A neutral missing Si atom (VSi) (site 11 of 15) in SnSi15 [P3m1] (64-atom cell, Sn-rich) was studied in MS-PBEl (remark: doubtful: it includes the strain energy of another functional's geometry), where its defect formation energy equals 3.1 eV.

A neutral Ag self-interstitial (Ag_i) in Ag6Sn5 [C2/c] (44-atom cell, Sn-rich) was studied in r2SCAN+D3(BJ)-ATM (remark: doubtful: it includes the strain energy of another functional's geometry), where its defect formation energy equals -0.3 eV.